According to PET-OMAD-S (machine-learned potential), neutral Se on the S site (site 2 of 2) in Zn<sub>6</sub>S<sub>2</sub>Se<sub>3</sub>Te in P3m1 (36-atom cell, μ<sub>i</sub> = μ<sub>i</sub>(pure element)) has a defect formation energy of 0.21 eV. At the r2SCAN+rVV10 level, a freestanding sheet of tetradymite-type Bi<sub>2</sub>Se<sub>2</sub>Te (thickness of 3 layers) shows a m<sub>e</sub>* of 0.11 m₀. According to PBE0@PBE, a freestanding sheet of rhombohedral BN (thickness of 2 layers) (remark: doubtful) has an E<sub>vac</sub> − E<sub>VBM</sub> of 6.92 eV. At the DFT-PBEsol level, a (110)-oriented L10 NiCu surface (thickness t = 7.0 Å) shows a surface energy of 2.23 J/m^2. According to DFT-r2SCAN, the (11-20) surface of ZrWN2 in P-6m2 (5.5 Å film) (remark: doubtful: it includes the strain energy of another functional's geometry) has a surface energy of 0.76 J/m^2. According to MACE-MPA-0 (machine-learned potential), a (100)-oriented orthorhombic perovskite SrRuO<sub>3</sub> surface (thickness t = 8.2 Å) has a surface energy of 1.15 J/m^2. At the DFT-PBEsol level, a (0001)-oriented Zr<sub>3</sub>CN surface in R-3 (thickness t = 21.1 Å) shows a surface energy of 2.96 J/m^2. According to DFT-r2SCAN, Mg<sub>2</sub>Sc in P6<sub>3</sub>/mmc has a near-Fermi-level density of states (DOS, window half-width ≈ 0.2 eV) of 0.975 states/eV per atom.